Computed values

Compound & System & Method & Remark & Migration barrier along [001] [eV] & Arrhenius activation energy for diffusion (formation + migration) in direction [001], stoichiometric material at 300 °C [eV] & Activation energy for migration across [001] [eV] & Activation energy for diffusion perpendicular to [001] (formation + migration), stoichiometric crystal at 300 °C [eV] \\
\hline
adsorbed silicon atom on the Si-terminated surface of (110)-oriented B20 RhSi & unreconstructed, termination with the lowest surface energy & DFT-r2SCAN & this method missed its lab check on pure metals' adatoms & 0.79 & 1.54 & 0.89 & 1.64 \\